DFT results

## β-Si3N4(0001) with 6.0 OH and 6.0 NH per nm², carrying the product of O-H* + Ru(PhEt)(Et-chd) → O-Ru(PhEt)(Et-chd·H)*, reaction Ru(PhEt)(Et-chd·H)* + H2 → Ru(Et-chd·H)(H2)* + PhEt (with further changes of bonds), 10 Pa gas pressure, 1.50 nm² cell
transition-state theory on HSE06-D3(BJ)//r2SCAN+rVV10 results
remark: not checked against measurements; a lower path may exist; from a constrained structure, not a true saddle; other bonds change too; the ligand could probably leave far faster unaided; the slab has a lower form; with estimated vibrations
log10 of the net rate per site in s⁻¹, ignoring competing reactions (150 °C): -5.9
log10 of the net rate per site in s⁻¹, ignoring competing reactions (250 °C): -4.2
log10 of the net rate per site in s⁻¹, ignoring competing reactions (350 °C): -3.0
log10 of the net rate per site in s⁻¹, ignoring competing reactions (450 °C): -2.2

## wurtzite CoO(0001) with 5.7 bridging OH per nm² (a model of cobalt's native oxide), reaction [C4H9O3P]H* + MoCl5 → [C4H9O3P]MoCl4* + HCl at a full inhibitor layer of butylphosphonic acid (bound by BuPO3H2 → PC4H10O3* + H*; 2.8 per nm²), 1.40 nm² cell, gas at 10 Pa
transition-state theory on HSE06-D3(BJ)//r2SCAN+rVV10 results
remark: not checked against measurements; a chelated product may be lower; an unconfirmed saddle; its electronic state is in doubt; the separated products may be too high; with estimated vibrations
log10 of the net rate per site in s⁻¹, ignoring competing reactions (250 °C): 3.9
log10 of the net rate per site in s⁻¹, ignoring competing reactions (400 °C): 3.6
log10 of the net rate per site in s⁻¹, ignoring competing reactions (550 °C): 3.3

## methylated amorphous SiO2 (a model of SiOCH), with 2.8 Si-CH3 and 1.4 OH per nm², reaction O-H* + CCTBA → O-Co2(CO)6(C6H10·H)* (CCTBA = dicobalt hexacarbonyl tert-butylacetylene), 1.45 nm² cell, gas at 10 Pa
transition-state theory on ωB97M-V//r2SCAN+rVV10 results
remark: r2SCAN+rVV10 missed its lab check on sticking probabilities; a lower path may exist; its electronic state is in doubt; one patch of a glass that a learned potential made; the product can fall back, so it assumes a further step that takes 1 s; the slab may have a lower form; with estimated vibrations
log10 of the net rate per site in s⁻¹, ignoring competing reactions (150 °C): -24.3
log10 of the net rate per site in s⁻¹, ignoring competing reactions (250 °C): -20.3
log10 of the net rate per site in s⁻¹, ignoring competing reactions (350 °C): -17.7
log10 of the net rate per site in s⁻¹, ignoring competing reactions (450 °C): -17.1

## bare Co(0001), reaction CoCp2 → Co(C5H5)* + C5H5* (CoCp2 = bis(cyclopentadienyl)cobalt) at a full inhibitor layer of butanethiol (bound by BuSH → C4H9S* + ½ H2; 6.1 per nm²), 1.47 nm² cell, gas at 10 Pa
transition-state theory on optB88-vdW//r2SCAN+rVV10 results
remark: not checked against measurements; a surface atom is drawn up, over an unknown barrier; from a constrained structure, not a true saddle; its electronic state is in doubt; the final products' energy is unknown; with estimated vibrations
log10 of the net rate per site in s⁻¹, ignoring competing reactions (150 °C): -50.7
log10 of the net rate per site in s⁻¹, ignoring competing reactions (250 °C): -41.3
log10 of the net rate per site in s⁻¹, ignoring competing reactions (350 °C): -34.9